## CaMnF₆ (C2/m, #12), (100) facet, 11.7 Å slab
optPBE-vdW results
highest spin magnetic moment among all atomic sites: 2.661 Bohr magnetons

## NiV₂O₆ (C2/c, #15)
r2SCAN+rVV10 results
highest spin magnetic moment among all atomic sites: 1.681 Bohr magnetons

## CsMoO₃ (P2₁/m, #11), (110) facet, 8.0 Å slab
DFT-PBEsol results
highest spin magnetic moment among all atomic sites: 0.900 Bohr magnetons

## Co₂CuAl₃ (P4/mmm, #123), (110) facet, 6.0 Å slab
SOGGA results
remark: doubtful
highest spin magnetic moment among all atomic sites: 0.652 Bohr magnetons

## Cd₂Mn₃O₈ (C2/m, #12)
hybrid DFT (HSE06) results
remark: not the ground state
highest spin magnetic moment among all atomic sites: 2.787 Bohr magnetons

## InMnVF₆ (P312, #149)
TASK results
highest spin magnetic moment among all atomic sites: 4.689 Bohr magnetons

## LaNiO₆I (P312, #149)
DFT (LDA) results
highest spin magnetic moment among all atomic sites: 1.514 Bohr magnetons

## MnNi₃Zn₂ (P3̄m1, #164), (101̄0) facet, 3.5 Å slab
HSE12 results
remark: doubtful: the result may have an error that comes from the set-up or the analysis
highest spin magnetic moment among all atomic sites: 4.201 Bohr magnetons

## CuF₃ (P6₃22, #182), neutral missing F atom, 24-atom supercell
DFT-PBEsol results
highest spin magnetic moment among all atomic sites: 0.834 Bohr magnetons

## NaBrF₂ (P6₃/mmc, #194), Te substitutional on Br, 1 of 8 replaced
hybrid DFT (HSE06) results
highest spin magnetic moment among all atomic sites: 0.638 Bohr magnetons

## TiO (P-62m), Fe substituting for Ti (6-fold site), 1 in 18
HISS results
highest spin magnetic moment among all atomic sites: 3.515 Bohr magnetons

## K2IrO4 (C2/m), (001) surface, 5.8 Å film
hybrid DFT (HSE06) results
highest spin magnetic moment among all atomic sites: 0.419 Bohr magnetons

## OsHBrCl₅ (Cm, #8)
DFT (LDA) results
highest spin magnetic moment among all atomic sites: 0.000 Bohr magnetons

## NaSr₂RuO₆ (P2₁/c, #14)
r2SCAN+rVV10 results
highest spin magnetic moment among all atomic sites: 0.617 Bohr magnetons

## Ba₃HfTiMnO₉ (P3m1, #156)
DFT (r2SCAN) results
highest spin magnetic moment among all atomic sites: 2.623 Bohr magnetons

## FrRuF₆ (R3̄m, #166), (112̄0) facet, 4.1 Å slab
r2SCAN+SOC results
highest spin magnetic moment among all atomic sites: 2.178 Bohr magnetons
largest absolute orbital contribution to an atom's magnetic moment: 0.033 Bohr magnetons

## Ti₂FeCoSb₂ (I4̄2d, #122), (110) facet, 4.1 Å slab
DFT (r2SCAN) results
highest spin magnetic moment among all atomic sites: 1.473 Bohr magnetons

## ScAsO₃ (R3m, #160), Sn substitutional on As, 1 of 7 replaced
DFT (r2SCAN) results
remark: doubtful: two programs disagree under PBEsol
highest spin magnetic moment among all atomic sites: 0.383 Bohr magnetons

## CaV₂O₅ (Pmmn, #59)
PBEsol+SOC results
remark: not the ground state
highest spin magnetic moment among all atomic sites: 0.965 Bohr magnetons
largest absolute orbital contribution to an atom's magnetic moment: 0.018 Bohr magnetons

## K2Cu3Ge5O14 (P-1)
PBEsol+D3(BJ) results
highest spin magnetic moment among all atomic sites: 0.598 Bohr magnetons

## ZnWO₄ (P2/c, #13), P substitutional on Zn, 1 of 8 replaced
r2SCAN+rVV10 results
remark: doubtful: differences from other cells or methods may come from unequal k-meshes, smearings or other settings
highest spin magnetic moment among all atomic sites: 0.408 Bohr magnetons

## HfVBr₆ (P3̄1m, #162)
r2SCAN+D3(BJ) results
highest spin magnetic moment among all atomic sites: 2.553 Bohr magnetons

## Cu₃O₂F₂ (P2₁/c, #14)
r2SCAN+D3(BJ)-ATM results
highest spin magnetic moment among all atomic sites: 0.703 Bohr magnetons

## H₂MnOCl₂ (Pnma, #62), (100) facet, 4.4 Å slab
PBEsol+U results
highest spin magnetic moment among all atomic sites: 4.707 Bohr magnetons

## NdBr₃ (Cmcm, #63), 2D sheet, 1L
DFT (LDA) results
highest spin magnetic moment among all atomic sites: 3.389 Bohr magnetons

## Eu2CN2Cl2 (C2/m), (100) surface, 14.2 Å film
DFT (r2SCAN) results
highest spin magnetic moment among all atomic sites: 6.844 Bohr magnetons

## KFeAgF₆ (C2, #5), (100) facet, 8.8 Å slab
DFT (r2SCAN) results
highest spin magnetic moment among all atomic sites: 4.045 Bohr magnetons

## SrCoAsO₆ (P312, #149), (112̄0) facet, 7.3 Å slab
DFT-PBEsol results
highest spin magnetic moment among all atomic sites: 1.109 Bohr magnetons

## Ta2O5 (Cmmm), Mo substituting for Ta, 8.33% Mo
DFT (r2SCAN) results
remark: doubtful
highest spin magnetic moment among all atomic sites: 0.574 Bohr magnetons

## SrFeO2Cl (C2/m), (010) surface, 7.8 Å film
hybrid DFT (HSE06) results
remark: not the ground state
highest spin magnetic moment among all atomic sites: 4.032 Bohr magnetons

## tolbachite (CuCl₂), 2D sheet, 2-layer stack
DFT (LDA) results
highest spin magnetic moment among all atomic sites: 0.459 Bohr magnetons

## Sr₃Hf₃HO₈ (I4/mcm, #140), intermediate defect pair
r2SCAN+rVV10 results
highest spin magnetic moment among all atomic sites: 0.000 Bohr magnetons